First-principles data

| Compound | Space group | Method | Remark | Result |
|---|---|---|---|---|
| Mg<sub>3</sub>ZnO<sub>2</sub>S<sub>2</sub> | Pmm2 | SevenNet-0 (machine-learned potential) | - | ω<sub>max</sub>(Γ) of the simulation cell 589.5 1/cm |
| Rb<sub>3</sub>LuCl<sub>6</sub> (rubidium lutetium chloride) | R-3 | r2SCAN+D4 | doubtful: it includes the strain energy of another functional's geometry | ΔE<sub>f</sub> -2.46 eV/atom |